molysite (FeCl3) by r2SCAN+U → net magnetic moment 0.00 μB per atom
NiMnI2 (space group R3m) by r2SCAN+rVV10 → net magnetic moment 0.00 μB per atom
ZrTi5Al3 (space group P-6m2) by r²SCAN (remark: the magnetic order is undecided) → net magnetic moment 0.00 μB per atom
Sr2ZnN2 (space group I4/mmm) by r2SCAN+rVV10 → net magnetic moment 0.00 μB per atom
MgTiN2 (space group R-3m) by rev-vdW-DF2 → net magnetic moment 0.00 μB per atom
TmIn3 (space group Pm-3m) by r²SCAN (remark: 4f moments left out) → net magnetic moment 0.00 μB per atom
RuBrCl7 (space group C2) by r2SCAN+rVV10 → net magnetic moment 0.00 μB per atom
FrRbHfF6 (space group P3m1) by r²SCAN → net magnetic moment 0.00 μB per atom
Ti8Co16Ga3Ge4C2 (space group I4/mmm) by r²SCAN → net magnetic moment 0.45 μB per atom
CsHgBr3 (space group P3_121) by r2SCAN+rVV10 → net magnetic moment 0.00 μB per atom
Y2ZnGe (space group Cmcm) by r²SCAN → net magnetic moment 0.00 μB per atom
KBF4 (space group P-3m1) by r2SCAN+rVV10 → net magnetic moment 0.00 μB per atom